DFT results

According to B3LYP-D4/C-PCM with 12 explicit outer waters, [Cu(CH₃O₃S)(H₂O)₃](aq) (roughly tetrahedral, singlet, ligand bound by 1 sulfuryl O; ligand, in any protonation state: methanesulfonate) has a mean bond length from Cu to the ligand's sulfuryl O of 2.078 Å, a mean Cu–O(H2O) bond length of 2.201 Å, a number of H-bonds donated to outer-shell waters of 4 and a number of hydrogen bonds donated to the solute by outer-shell water molecules of 5. According to PBE0-D3(BJ), gaseous RhHCl2 (remark: a ground state's spin is unsure) has a Rh-H bond length (central atom to ligand) of 1.519 Å, a Rh-Cl bond length (central atom to ligand) of 2.180 Å, a q(Rh) of the central atom, IAO of 0.69 e and a Bader charge of the central Rh atom of 0.76 e. At the PBEsol ΔSCF on r2SCAN+rVV10 geometries level, a C atom (in a molecule with no bond to the surface; bonded to 3 H and C) of intact adsorbed acetic acid on Si(100)-2×1 surface saturated with H–Si–Si–OH dimers, all oriented the same way within a row (adsorbate coverage of 0.85 per nm²) (remark: at best metastable, as a reacted form is lower) shows an E_B(C 1s) (adsorbate-free surface E_vac = 0, calibrated to one experimental line) of 290.13 eV. According to HISS, silicon substituting for gallium together with added hydrogen near the amorphous HfO₂/amorphous InGaZnO₄ interface (2.8 Å into the a-InGaZnO₄ from interface 1) (remark: one site in one model; includes a wider rearrangement of the stack; not checked against measurements) has a ΔE of the passivation reaction with H₂ molecules as reference, E_F = midgap of a-InGaZnO₄ (ΔE < 0 exothermic) of -2.34 eV. According to harmonic transition-state theory on optB88-vdW//rev-vdW-DF2, the reaction Ni(acac)2* → Ni(acac)* + acac* on Ni/Si-terminated NiSi(111) (acac: acetylacetonate) (remark: the same calculation in rev-vdW-DF2 missed its lab check on barriers; DFT didn't follow the whole path) has a lg(k_rev/s⁻¹) at 300 °C, site-normalised, unit coverages of -8.7 and a log10 of the probability of reaction per surface impingement from the gas at 300 °C of 0.0. At the r2SCAN+rVV10 on r2SCAN geometries level, cleavage fracture on a (111) plane decorated with Ge_Rh substitutional defects in Rh (Fm-3m) (Ge coverage 4.0 atoms nm⁻² or 1 per 4 primitive 1×1 cells, no net cell charge, cleavage through a 2.19 Å interlayer gap) (remark: not checked against measurements) shows a Griffith work of fracture after relaxation (both fracture surfaces together) of 4.77 J/m^2. According to r2SCAN+rVV10, a vacancy of Cl in free-standing monolayer ZrNCl (β) (remark: a shallow level, mostly set by the cell's size; depends on the cell's size; such values missed their lab check) has a (+/0) charge transition level above the VBM of 1.85 eV, a (+/0) charge transition level below the CBM of 0.34 eV and a vacuum-aligned ε(+1/0) of -5.10 eV. According to RPBE//rev-vdW-DF2, an adlayer of CH3C on N-terminated ε-TaN(10-11) (1.12 nm² cell) (remark: not checked against measurements; the surface itself rearranges) has an E_form per adsorbate (mean, 10.7 nm⁻², reference states CH₄(g), H₂(g)) of 3.25 eV. At the LAK on r2SCAN geometries level, an O atom (bonded to 4 In; 3.66 Å from the defect) at an O vacancy holding one H (charge +1; as H on metal; the missing O was bonded to 3 In; nearest metals In at 1.6 Å, In at 2.2 Å, In at 2.4 Å, In at 3.1 Å and In at 3.8 Å) in amorphous In₂O₃ (remark: such values missed their lab check; a learned potential made the glass; includes a lasting rearrangement of the glass) shows a ¹⁷O quadrupole coupling constant (C_Q) of 2.97 MHz. According to ωB97M-V//ωB97X-D3(BJ), gaseous AlHBr⁻ (anion of: bromohydridoaluminium) has a ground state multiplicity M of 1. At the HSE06 hybrid DFT level, V_O in a-In-Ga-Zn-O (In:Ga:Zn = 1:2:1) (O coordination 1 In + 2 Ga, mean of 8 sites) (remark: a learned potential made the glass; probably too shallow; leaves out levels buried in the valence band) shows an occupied KS defect level relative to the CBM, charge state 0 of -1.77 eV. According to r2SCAN+rVV10, the band of the skeletal bend at N bonded to two C and Hf (mixed with the skeletal bend at Hf bonded to Ge and three N; N-C stretch of CH3 bonded to N; the highest in wavenumber of 3 such; one mode per cell) at the reacting site after the step Ge-H* + Hf(NEtMe)4 → Ge-Hf(NEtMe)3* + HNEtMe on (2×1)-reconstructed Ge(100) surface with each dimer atom capped by a single H (computational cell 1.3 nm² in area) (remark: not checked against measurements; this method's intensities are noisy on Si and Ge, and weak ones by twofold or more; the product may have lower forms) has an IR intensity per cell with the field normal to the surface of 10 km/mol. At the rev-vdW-DF2//r2SCAN+rVV10 level, SiMe3(NHSiMe3) adsorbed on bare Si0.5Ge0.5(100), with buckled dimers (p(2×2)) (non-dissociative adsorption, θ = 0.82 nm⁻²) (remark: the same calculation in r2SCAN+rVV10 missed its lab check; one random arrangement of the alloy) shows an energy of adsorption, negative when adsorption is favorable of -0.78 eV. At the DFT (PBEsol) level, P at the coincidence interface of Rh(111) with Si-terminated 3C-SiC(111) (one solute atom per 0.75 nm², matched at 4:3 surface cells, rotated by 30°, SiC strained by 0.7% and 0.7%) (remark: the same calculation in r2SCAN missed its lab check; an idealized interface, with no sites tried inside the SiC; the conductor would break within itself first; includes a transfer of charge that parted faces wouldn't have) shows a ΔW_sep per solute atom (Rice-Wang), solute on the SiC fracture surface, negative for embrittlement of -1.43 eV. At the HSE06 hybrid DFT level, the Hg_{Hf} defect in baddeleyite-type HfO₂ (total spin moment of 1 μB in the -3 charge state and 0 μB in the -4 charge state, with a metastable structure in the -4 charge state) (remark: one charge is never the lowest (negative U)) shows a mass-weighted displacement ΔQ between charge states -3 and -4 of 15.72 amu^½ Å and a max. atomic displacement, -3/-4 of 1.09 Å. At the rev-vdW-DF2 level, the reaction cyclo[CH(SiI)CHCHCHCH]* → cyclo[CH(Si)CHCHCHCH]* + I* on Si-terminated TiSi(210) (axes b < c < a) (remark: this method missed its lab check) shows an activation barrier relative to the adsorbed reactant of 0.70 eV.